Calculated properties

According to GGA-PBEsol, a neutral O interstitial in Ba2ZrTiO6 (space group P4mm) (30-atom cell) has a maximum host-atom displacement of 0.615 Å.
According to GGA-PBEsol, the (10-10) surface of δ′-NbN (thickness t = 10.2 Å) has a N(E) within ~0.2 eV of EF of 0.525 states/eV per atom.
According to DFT-LDA, a neutral Nb vacancy in Nb2MoN3 (space group P-6m2) (24-atom cell, from the pure elements) (remark: doubtful: it includes the strain energy of another functional's geometry) has a defect formation enthalpy ΔHf of 3.21 eV.
According to r2SCAN+rVV10, a sheet of ZrPtSb2Br2 (space group Pm) (1 layer) (remark: doubtful: the cells may differ in a second way, such as a distortion that only some of them made, so their differences needn't come from the stated change) has a N(E) within ~0.2 eV of EF of 0.549 states/eV per atom.